DFT results

hexagonal Ru2Si (No. 189)
functional: GGA-PBEsol
crystallographic density Dx: 9.624 g/cc
mean nearest-neighbour distance: 2.354 Å
a-axis length: 6.033 Å
c-axis length: 3.781 Å
avg. 1NN shell distance (Ru site): 2.628 Å
measured: Ru2Si (orthorhombic, Pnma): density 9.75 g/cm³

cubic Ca4Ga6O13 (No. 217)
functional: r²SCAN
crystallographic density Dx: 3.596 g/cc
mean nearest-neighbour distance: 1.930 Å
a-axis length: 8.990 Å
avg. distance from Ga to its 4 NNs: 1.838 Å